Compound	Space group	System	Functional	Result	expt.
Al6In4Pt5	#139	-	r²SCAN	magnetic moment per atom 0.00 μB/atom	-
manganese metatitanate-I	-	-	r2SCAN+rVV10	D_calc 4.70 g/cm3; energy above the convex hull of competing phases -45 meV atom⁻¹; cohesive energy Ec 6.26 eV/atom	density 4.54 g/cm³ (pyrophanite, specific gravity of mineral)
FeO6SbSr2	#87	transition: Néel	r2SCAN+U fit to orders	paramagnetic Curie temperature θp by total-energy mapping of magnetic orders -252 K; spin-wave bandwidth (total-energy mapping method) 18 meV; spin-wave velocity (total-energy mapping) 10.8 km s⁻¹	-
Ca3P4Si2	#14	-	r²SCAN	K0 62 GPa	-